Calculated properties

chromium bromide CrBr₂ (C2/m), at 6 GPa | LDA (remark: not the ground state; doubtful; without LO-TO splitting) | highest Γ-point phonon frequency: 266 1/cm
intermetallic VW (Pm3̄m) | PET-OMat-S (machine-learned potential) | formation energy: -0.1 eV per atom
In3PAsSb (P3m1) | PET-OMAD-S (machine-learned potential) | GH: 22.59 GPa | VRH Young's modulus: 59.13 GPa | single-crystal elastic constant C11: 84.98 GPa | single-crystal elastic constant C12: 35.48 GPa | single-crystal elastic constant C13: 31.80 GPa | single-crystal elastic constant C33: 96.10 GPa
SiHfCN (Cm) | rev-vdW-DF2 | calculated energy band gap: 0.0 eV
tantalum vanadium nitride TaVN₂ (Imm2), -4.5% uniaxial strain along [010], other dimensions held | PBE | avg. NN distance rNN: 2.085 Å | d_min(V–first shell): 2.081 Å | longest V–X distance (X = first-shell neighbor): 2.180 Å
MnFePd3Ni3 (P-4m2) | PBEsol | V/N: 13 Å³/atom
OsCoNiSi6 (P3m1) | MACE-MPA-0 (machine-learned potential) | single-crystal elastic constant C44: 39.32 GPa
cubic NiO, -1.6% biaxial strain in the (110) plane | MACE-MPA-0 (machine-learned potential) (remark: not the ground state) | total energy per atom referenced to zero strain: 5.961 meV atom⁻¹ | mean in-plane stress σ∥ (positive = tensile): -6.186 GPa
intermetallic MnFeNi₆ (P4/mmm), +1.2% biaxial strain in the (110) plane | MACE-MPA-0 (machine-learned potential) | V/N: 11 Å³/atom
ordered Ga₀.₅Al₀.₅Ru (Fm3̄m), on the lattice of GaNi2Al | r2SCAN | DOS near EF (about ±0.2 eV): 0.668 states/eV per atom | Fermi-surface average of vF: 5.931 10⁵ m/s | GH: 168.3 GPa | VRH Young's modulus: 440.1 GPa | single-crystal elastic constant C11: 546.8 GPa | single-crystal elastic constant C12: 298.4 GPa
ScAuH₂F₂ (R3m) | PBE+D3(BJ) | lattice constant a: 3.303 Å | unit-cell parameter c: 25.78 Å | density: 5.765 g/cm3 | avg. NN distance rNN: 1.929 Å | d_min(F–first shell): 1.830 Å | longest F–X distance (X = first-shell neighbor): 2.342 Å
Ru2Co3Cu5 (P-6m2) | WC | DOS near EF (about ±0.2 eV): 0.833 states/eV per atom | spin polarization around the Fermi energy: -14.91 % | largest local spin magnetic moment μ_spin: 1.381 Bohr magnetons